La8NiAl2 in C2/m by r2SCAN → nearest-neighbour La–Ni distance 2.68 Å, first-neighbor distance r(La–La) 3.03 Å, nearest-neighbour La–Al distance 3.29 Å
C₂₀H₂₀N₆NiO₁₀ in P1̄ by r²SCAN+rVV10 → nearest-neighbour O–H distance 0.98 Å, nearest-neighbour N–H distance 1.02 Å, nearest-neighbour C–H distance 1.07 Å, nearest-neighbour O–N distance 1.23 Å, nearest-neighbour C–O distance 1.26 Å, nearest-neighbour C–N distance 1.32 Å
GaIn₃Mg₄Ba₂ in P4̄m2 by r2SCAN → nearest-neighbour Mg–Ga distance 2.88 Å, nearest-neighbour Mg–In distance 2.88 Å, nearest-neighbour Ba–Mg distance 3.74 Å
LaSc5Ir4 in P4/mmm by r2SCAN → nearest-neighbour Sc–Ir distance 2.74 Å, first-neighbor distance r(La–La) 3.21 Å
Ga₁₁Ca₃ in Immm by r2SCAN → first-neighbor distance r(Ga–Ga) 2.52 Å, nearest-neighbour Ca–Ga distance 3.13 Å
Sn₃PdRh₄La₂ in P4̄m2 by r2SCAN → nearest-neighbour Rh–Sn distance 2.59 Å, nearest-neighbour Rh–Pd distance 2.85 Å, nearest-neighbour La–Rh distance 3.02 Å
AgCuSb in F4̄3m by r2SCAN → nearest-neighbour Cu–Ag distance 2.67 Å, nearest-neighbour Cu–Sb distance 2.67 Å
Y2Cu3Al5 in Ibam by r2SCAN → nearest-neighbour Cu–Al distance 2.37 Å, nearest-neighbour Y–Al distance 3.02 Å
CoNaKBr₄ in P2₁/m by r²SCAN+U+rVV10 → nearest-neighbour Co–Br distance 2.39 Å, nearest-neighbour Na–Br distance 2.93 Å, nearest-neighbour K–Br distance 3.17 Å
Ti₅Si₂Bi in I4/mcm by r2SCAN → first-neighbor distance r(Si–Si) 2.48 Å, nearest-neighbour Ti–Si distance 2.57 Å, nearest-neighbour Ti–Bi distance 2.84 Å
CdCu₂SrF₈ in I4̄ by r2SCAN → nearest-neighbour Cu–F distance 1.89 Å, nearest-neighbour Cd–F distance 2.29 Å, nearest-neighbour Sr–F distance 2.43 Å
Pt₂IrRh₂Ni₂ in C2/m by r2SCAN → first-neighbor distance r(Ni–Ni) 2.57 Å, nearest-neighbour Ni–Rh distance 2.59 Å, nearest-neighbour Rh–Ir distance 2.63 Å, nearest-neighbour Ir–Pt distance 2.65 Å
ZnAu₃La₂Ge₄ in P4̄m2 by r2SCAN → nearest-neighbour Au–Ge distance 2.52 Å, nearest-neighbour Zn–Ge distance 2.62 Å, nearest-neighbour La–Ge distance 3.37 Å
Y₅PS₅ in C2/m by r2SCAN → nearest-neighbour Y–S distance 2.70 Å, nearest-neighbour Y–P distance 2.74 Å
Fe₈As in I4/mmm by r2SCAN → first-neighbor distance r(Fe–Fe) 2.45 Å, nearest-neighbour Fe–As distance 2.46 Å
RuHgCl₆ in C2/m by r²SCAN+rVV10 → nearest-neighbour Ru–Cl distance 2.27 Å, nearest-neighbour Hg–Cl distance 2.59 Å
Sr3Fe2IrO9 in C2/m by r²SCAN+U → nearest-neighbour Fe–O distance 1.89 Å, nearest-neighbour Ir–O distance 1.91 Å, nearest-neighbour Sr–O distance 2.56 Å
Cu₂Mg₃Sr in P6/mmm by r2SCAN → nearest-neighbour Mg–Cu distance 2.74 Å, nearest-neighbour Sr–Cu distance 3.22 Å
TlPSe₂S in Immm by r²SCAN+rVV10 → nearest-neighbour P–Se distance 2.13 Å, nearest-neighbour P–S distance 2.14 Å, nearest-neighbour Tl–Se distance 3.42 Å
FeHfGe in I4/mmm by r2SCAN → nearest-neighbour Fe–Ge distance 2.55 Å, nearest-neighbour Hf–Ge distance 2.71 Å
SrMgSi2P4 in I-4 by r2SCAN → nearest-neighbour Si–P distance 2.22 Å, nearest-neighbour Mg–P distance 2.69 Å, nearest-neighbour Sr–P distance 2.96 Å
Ta₃C₂P in P6₃/mmc by r2SCAN → nearest-neighbour Ta–C distance 2.23 Å, nearest-neighbour Ta–P distance 2.53 Å
MnCaSiO₄ in Cmcm by r²SCAN+U → nearest-neighbour Si–O distance 1.62 Å, nearest-neighbour Mn–O distance 2.04 Å, nearest-neighbour Ca–O distance 2.33 Å
CrMo in Pm3̄m by r2SCAN → nearest-neighbour Mo–Cr distance 2.61 Å
C14H9IN4O2 in P-1 by r²SCAN+rVV10 → nearest-neighbour C–H distance 1.08 Å, nearest-neighbour O–N distance 1.23 Å, first-neighbor distance r(N–N) 1.29 Å, nearest-neighbour C–N distance 1.35 Å, first-neighbor distance r(C–C) 1.38 Å, nearest-neighbour C–I distance 2.11 Å
Li8Hg2In in R-3m by r2SCAN → nearest-neighbour Li–Hg distance 2.76 Å, first-neighbor distance r(Li–Li) 2.78 Å, nearest-neighbour Li–In distance 2.86 Å
Rh₂NiTi₂ in Cmc2₁ by r2SCAN → nearest-neighbour Ti–Rh distance 2.50 Å, nearest-neighbour Ti–Ni distance 2.54 Å
C₁₅H₁₁NO₃S in P1̄ by r²SCAN+rVV10 → nearest-neighbour C–H distance 1.08 Å, nearest-neighbour C–O distance 1.21 Å, first-neighbor distance r(C–C) 1.38 Å, nearest-neighbour C–N distance 1.41 Å, nearest-neighbour N–S distance 1.71 Å
CsTl2FeF6 in P21/c by r²SCAN+U → nearest-neighbour Fe–F distance 1.95 Å, nearest-neighbour Tl–F distance 2.65 Å, nearest-neighbour Cs–F distance 2.91 Å
GaAgSc₃ in Cmcm by r2SCAN → nearest-neighbour Sc–Ag distance 2.90 Å, nearest-neighbour Sc–Ga distance 2.91 Å
Li2TcGaH6 in Cm by r2SCAN → nearest-neighbour Tc–H distance 1.66 Å, nearest-neighbour Li–H distance 1.84 Å, nearest-neighbour Ga–H distance 1.96 Å
Ga₅ZnRu₆ in Cmmm by r2SCAN → nearest-neighbour Ru–Ga distance 2.58 Å, nearest-neighbour Ru–Zn distance 2.61 Å